Simulation summary

| formula | space group | functional | result |
|---|---|---|---|
| Ca4CuAuN2 | Amm2 | r²SCAN | mean Bader effective charge Q_B of Ca 1.39 e; mean Bader effective charge Q_B of Cu -0.57 e; mean Bader effective charge Q_B of Au -1.04 e; mean Bader effective charge Q_B of N -1.98 e |
| low-temperature monoclinic BaBiO3 | P2_1/c | r²SCAN | mean Bader effective charge Q_B of Ba 1.60 e; mean Bader effective charge Q_B of Bi 2.25 e; mean Bader effective charge Q_B of O -1.28 e |
| Sr6Ag3N | P21/c | r²SCAN | mean Bader effective charge Q_B of Sr 1.24 e; mean Bader effective charge Q_B of Ag -1.79 e; mean Bader effective charge Q_B of N -2.08 e |
| Fe2TaS3 | P2_1/m | r2SCAN+rVV10 | mean Bader effective charge Q_B of Fe 0.57 e; mean Bader effective charge Q_B of Ta 1.67 e; mean Bader effective charge Q_B of S -0.93 e |